Within r2SCAN+rVV10, amorphous Ge31Sb11Te58 (remark: a learned potential made the glass; this method failed its lab check; its conductivities tend to be low) is found to have a Allen-Feldman thermal conductivity at 300 K of 0.163 W/(m K) and a thermal diffusivity at 300 K of 0.131 mm²/s.

The point defect F_{i} in amorphous La18.18Si18.18O63.64 was studied in hybrid DFT (HSE06) (remark: this method failed its lab check; a learned potential made the glass; the carrier often lies away from the defect), where its standard deviation over sites of the transition level above valence band (0/-1) equals 0.20 eV.

amorphous Ge13As35Se52 was studied in r2SCAN+rVV10 (remark: a learned potential made the glass), where its electronic dielectric constant equals 7.59 and its static dielectric constant equals 10.7.

Within DFT (r2SCAN), amorphous Mg60Ni21Al19 (remark: a learned potential made the glass) is found to have a density of 2.94 g/cm³.